Calculated properties

We ran r2SCAN on the (201) surface of ZrP2S6 (space group P42/m) (ending in S over S) and found that its γ_surf is 0.27 J/m^2.
When the (1 0 3) surface plane of alpha-LiErO2 (top layer Er, then O) is calculated with r2SCAN, the γ_surf is 1.17 J/m^2.
We ran r2SCAN on the (10-10) surface plane of hexagonal magnesium carbodiimide (space group No. 194) (top layer CN2, then 2 Mg) and found that its γ_surf is 0.70 J/m^2.
When the (0 1 1) surface plane of orthorhombic CaRuZn (space group No. 74) (top layer half a plane of Zn, then Ca) is calculated with r2SCAN, the γ_surf is 1.00 J/m^2.